Calculated properties

Ru(C6H6)(chd)/O2 thermal ALD process for Ru on Ru(0001), doses: 10 Pa for 2 s then 100 Pa for 10 s, with 5 s purges, chd: 1,3-cyclohexadiene / a mean-field microkinetic model on RPBE//rev-vdW-DF2 (worse than guessing on published processes) (remark: this model missed its lab check; depends on steps whose barriers are unknown; the model has no sink for the precursor's carbon, so any that stays limits growth; no growth of Ru, with solid RuO2 favoured; that may be false, as this functional puts deposition too far uphill) / net Ru growth per cycle (100 °C) 0.00 atoms/nm² / net Ru growth per cycle (200 °C) 0.00 atoms/nm² / net Ru growth per cycle (300 °C) 0.00 atoms/nm²
thermal ALD of RuSi on Ru/Si-terminated CsCl-type RuSi(110) from RuCp2, then SiH2Cl2, doses: 10 Pa for 2 s then 100 Pa for 10 s, with 5 s purges / a mean-field microkinetic model on r2SCAN+rVV10//rev-vdW-DF2 (worse than guessing on published processes) (remark: this model missed its lab check; growth from the precursor alone may be false; the model has no sink for the precursor's carbon, so any that stays limits growth; some by-products' volatility is assumed; self-limited growth, off the film's composition, with solid SiC favoured) / net Ru growth per cycle (400 °C) 1.3 atoms/nm² / net Si growth per cycle (400 °C) 2.0 atoms/nm²